Compound	Functional	Remark	Result
cubic Sr3SnO(100)/tetragonal HfO2(001) interface	r2SCAN+rVV10	this method failed a lab check: work of separation	work of separation W_sep 1.80 J/m²
cubic ScAl3(100)/trigonal SrMg2N2(10-11) interface	r2SCAN+rVV10	-	shortest distance across the interface 1.86 Å; potential step due to the interface dipole 1.89 eV